Computed values

triclinic Ba24NbMo7O48 (space group P1) was studied in DFT-r2SCAN, where its elastic shear modulus equals 37 GPa and its tensile modulus equals 97 GPa.